Q: What does RPBE on r2SCAN geometries give for V_{Al} migration in cubic RuAl (ruthenium monoaluminide) (Pm-3m, cubic) (diffusion of a constituent element) (remark: not checked against measurements; a structure wasn't relaxed in its final electronic state; activation energies built on it missed their lab check)?
A: The barrier to long-range 3D migration is 2.89 eV.

Q: What does DFT (r2SCAN) give for diffusion of interstitial Pd in β-trisilicon tetranitride (path: the lowest for long-range travel along one line, charge 0) (remark: not checked against measurements)?
A: The diffusion barrier is 0.27 eV, the migration volume (positive if pressure raises the barrier) is 0.1 Å³, the rate of change of the diffusion barrier with equibiaxial tensile strain in the (001) plane is -24 meV/% and the strain derivative of the migration barrier for uniaxial stress along [100] (tensile strain positive) is -7 meV/%.

Task: estimate the optB86b-vdW on r2SCAN geometries result for Ru diffusion by exchange with a vacancy in hexagonal Ti₅Si₃ (pentatitanium trisilicide) (P6₃/mcm, hexagonal) (occupying the Ti lattice site, associated with a missing Ti atom) (remark: not checked against measurements; activation energies built on it missed their lab check).
Answer: migration energy along [001] 2.93 eV, upper-bound activation energy for migration in three dimensions 3.54 eV and energy of the highest solute–vacancy exchange transition state above the lowest-energy solute–vacancy pair 2.72 eV

Task: estimate the DFT (PBEsol) result for diffusion of the Al self-interstitial along the coincidence interface of RhAl(110) with O-terminated α-quartz SiO2(0001) (domain-matched at 10:6 surface unit cells, 0° twist, SiO₂ carrying strains of 0.9% and -1.1%) (remark: the same calculation in r2SCAN missed its lab check; an idealized interface; may depend on the cell's width).
Answer: migration barrier along [001] 1.77 eV, migration barrier along [1-10] 2.28 eV, excess migration barrier over bulk for the easiest direction 1.58 eV and migration barrier in the easiest direction minus the bulk's, plus the segregation energy -8.50 eV